formula	space group	method	remark	alloy formation enthalpy from the F-43m parent compounds Na2InAl and K2InAl [meV/atom]
K3NaIn2Al2	P-4m2	DFT (PBE)	doubtful: it includes the strain energy of another functional's geometry	14.88
KNa3In2Al2	P-4m2	DFT (PBE)	doubtful: it includes the strain energy of another functional's geometry	19.02